4H-CSi, Ir replacing Si (Ir(Si)), 4H polytype, charge 0, spin 1/2, on the hexagonal site of Si, about Cs symmetry, nucleus: Si with 4 C at 1.88 to 1.90 Å, 3.1 Å from the atom with the most spin, mean of 2 alike by DD-PBE0 on HSE06 geometries → Voronoi atomic spin population ρ 0.007 electrons
hexagonal La2O3, Ni replacing La (Ni(La)), charge +1, spin 2, about Cs symmetry, nucleus: Ni with 4 O at 1.86 to 1.93 Å, part of the defect and with the most spin by DFT-HSE06 (remark: a lower, rearranged state exists) → Voronoi atomic spin population ρ 2.076 electrons, local s-channel spin population (PAW-sphere projection) 0.004 electrons, p-orbital spin population in the atom's PAW sphere 0.027 electrons, integrated d spin density inside the atomic PAW sphere 1.989 electrons
HfZrO4 [Pc], La on Hf's site next to interstitial H, polar orthorhombic phase, Hf and Zr in alternate (001) planes, charge +1, spin 1/2, about C1 symmetry, nucleus: Hf with 7 O at 2.03 to 2.25 Å, 2.09 Å from the atom with the most spin by r²SCAN on HSE06 geometries (remark: a lower, rearranged state exists) → Voronoi atomic spin population ρ -0.011 electrons
corundum (Al2O3), C replacing O adjacent to La replacing Al (C(O)–La(Al)), charge +1, spin 1/2, about C1 symmetry, nucleus: Al with 6 O at 1.83 to 2.03 Å, 2.53 Å from the atom with the most spin by DFT-HSE06 (remark: this charge is never the stable one) → Voronoi atomic spin population ρ 0.005 electrons, local s-channel spin population (PAW-sphere projection) 0.002 electrons, p-orbital spin population in the atom's PAW sphere 0.001 electrons, integrated d spin density inside the atomic PAW sphere 0.001 electrons